Computed values

Fm-3m magnesium oxide (100) on top of Fm-3m lithium sulfide (111) was studied in r2SCAN+rVV10, where its interface separation energy equals 0.449 J m⁻², its shortest interfacial contact distance equals 2.04 Å and its interface dipole equals -0.105 eV.